DFT results

[r2SCAN+U] Cu2InF6 in Pnnm: Cu magnetic moment = 0.43 μB
[r2SCAN+rVV10] C32H28Cl2CuN4 in P-1, triclinic: number of electrons in occupied 2p states per C atom = 2.8, VBM-referenced center of mass of the occupied C 2p partial DOS = -5.14 eV, number of electrons in occupied 3p states per Cl atom = 5.6, VBM-referenced center of mass of the occupied Cl 3p partial DOS = -1.56 eV
[DFT (r2SCAN)] HoSnGe in Cmcm: number of electrons in occupied 5d states per Ho atom = 2.2, holmium 5d band centre (filled states only, Fermi level at zero) = -2.32 eV, number of electrons in occupied 5s states per Sn atom = 1.4, tin 5s band centre (filled states only, Fermi level at zero) = -7.25 eV, number of electrons in occupied 5p states per Sn atom = 2.6, tin 5p band centre (filled states only, Fermi level at zero) = -2.81 eV
[DFT (r2SCAN)] zirconium titanium nickel antimonide ZrTi2Ni4Sb4 in I-42m, tetragonal: valence-band separation Ev1 − Ev2 = 0.00 eV
[DFT (r2SCAN)] hafnium zirconium oxide Hf3ZrO in Pm-3m, cubic: density of states at the Fermi level with spin-orbit coupling = 0.64 per eV per atom, cohesive energy per atom with spin-orbit coupling (SOC) = 6.41 eV atom⁻¹
[DFT (r2SCAN)] ScGeTaO6 in P42nm: V/N = 11.0 Å³/atom
[r2SCAN+rVV10] HfAgTlSe2S in P21/m, monoclinic: mean atoms-in-molecules (AIM) charge on Tl = 0.63 e, mean atoms-in-molecules (AIM) charge on Ag = 0.18 e, mean atoms-in-molecules (AIM) charge on Hf = 2.14 e, mean atoms-in-molecules (AIM) charge on Se = -0.88 e, mean atoms-in-molecules (AIM) charge on S = -1.19 e
[DFT (r2SCAN)] Zr-Nb-Pd compound Zr3NbPd2 in P4/mmm, tetragonal: ρλ along the worst axis = 17.2 ×10⁻¹⁶ Ω m², transport spin polarization = -6 %
[DFT (r2SCAN)] BaAg6Au6 in Immm: Ba-5d N(EF) per eV per Ba atom = 0.46, Ag-4d N(EF) per eV per Ag atom = 0.031, Au-5d N(EF) per eV per Au atom = 0.069
[DFT (r2SCAN)] Pd2ZnAl3 in P4/mmm: magnitude of CQ(Zn) = 10.6 MHz, highest NQR transition frequency for Zn = 3.17 MHz
[r2SCAN+U shifted to the HSE06 gap] lead zinc cobalt fluoride PbZnCoF6 in P-31c, trigonal: direct absorption onset at α = 1 μm⁻¹ = 5.42 eV, calculated blueshift of the absorption onset from the bandgap = 0.61 eV, direct absorption onset at α = 10 μm⁻¹ = 6.27 eV, optical absorption coefficient for vertical transitions at a wavelength of 589 nm = 0.00 per μm, ideal solar conversion efficiency of a 0.5 micron thick PV cell without phonon-assisted absorption = 0.0 %
[r2SCAN+rVV10 shifted to the HSE06 gap] FeBa2SbS5 in Pnma, orthorhombic: RI at 589 nm (along a) = 2.72, b-axis refractive index at 589 nm = 2.74, refractive index for 589 nm light polarised parallel to the c-axis = 2.75
[DFT (r2SCAN)] Ni-Ru-Ga compound Ni3RuGa4 in P4/mmm, tetragonal: shear modulus = 71.4 GPa, E = 190 GPa, Poisson's ratio = 0.33, density = 9.33 g/cm3, bulk modulus B = 186 GPa, universal elastic anisotropy (AU) = 0.87
[DFT (r2SCAN)] americium titanium oxide Am2Ti2O7 in Cmc21, orthorhombic: number of electrons in occupied 6d states per Am atom = 1.1, VBM-referenced center of mass of the occupied Am 6d partial DOS = -4.97 eV, number of electrons in occupied 5f states per Am atom = 6.2, VBM-referenced center of mass of the occupied Am 5f partial DOS = -0.94 eV, number of electrons in occupied 3d states per Ti atom = 2.0, VBM-referenced center of mass of the occupied Ti 3d partial DOS = -5.06 eV
[DFT (r2SCAN)] Cu2MgSiSeS3 in Cm: electron band mass = 0.28 m₀
[DFT (r2SCAN)] Pd-Pt-Au compound Pd2PtAu2 in R-3m, rhombohedral: DOS at the Fermi level = 0.83 per eV per atom